DFT results

r2SCAN run on LuOCl in No. 129 finished: hole self-trapping energy = 0.64 eV, depth of the self-trapped hole's level = 1.52 eV
r2SCAN run on Li2SiF6 in No. 136 finished: hole self-trapping energy = 1.79 eV, depth of the self-trapped hole's level = 4.71 eV